DFT results

MoO2(acac)2* → MoO(acac)2* + O* step on the (110) facet of Mo with a preadsorbed Zn layer of 14.3 per nm², 1.75 nm² cell, acac: acetylacetonate by RPBE//rev-vdW-DF2 (remark: it binds differently on the clean surface) => transition-state energy relative to that on the clean surface, both referenced to the gas phase 4.54 eV
reaction Ru(PhEt)(chd)* → Ru(cyclo[C(CH2CH2)CHCHCHCHCH])(chd)* + H* on Ru(10-15) precovered with 11.8 H per nm², 1.69 nm² cell, PhEt: ethylbenzene, chd: 1,3-cyclohexadiene by optB88-vdW//rev-vdW-DF2 (remark: the same calculation in rev-vdW-DF2 missed its lab check on clean surfaces' barriers) => transition-state energy relative to that on the clean surface, both referenced to the gas phase 2.23 eV
reaction Rh(CH2CHCHCH2)(Cp)* → Rh(Cp)* + CH2CHCHCH2* on Rh(211) precovered with 7.9 NH per nm², supercell area of 1.78 nm² by RPBE//rev-vdW-DF2 (remark: it binds differently on the clean surface) => transition-state energy relative to that on the clean surface, both referenced to the gas phase 3.56 eV
the reaction Ir(C2H4)2(Cp)* → Ir(cyclo[CCHCHCHCH])(C2H4)2* + H* on Ir(211) precovered with 7.7 O per nm², 1.82 nm² cell by optB88-vdW//rev-vdW-DF2 (remark: the same calculation in rev-vdW-DF2 missed its lab check on clean surfaces' barriers; it binds differently on the clean surface) => transition-state energy relative to that on the clean surface, both referenced to the gas phase 2.21 eV